First-principles data

At the PBE+U level, Ruddlesden-Popper Eu3Ti2O7 shows a net magnetic moment μ of 1.75 Bohr magnetons per atom.
At the MEAM (force field) level, CoFe (No. 187) (remark: without LO-TO splitting) shows a top zone-centre optical mode of 310 cm-1.
According to DFT (PBE), SnSi5C6 (P3m1) (+2.4% biaxial strain in the (0001) plane) has an out-of-plane strain ε_⊥ for the (0001) orientation of -0.515 %.
According to PET-MAD-S 1.6 (machine-learned potential), beta-trilithium phosphate (No. 31) (+1.5% biaxial strain in the (100) plane) has a strain energy of 1.925 meV per atom and a mean in-plane stress (negative in compression) of 2.114 GPa.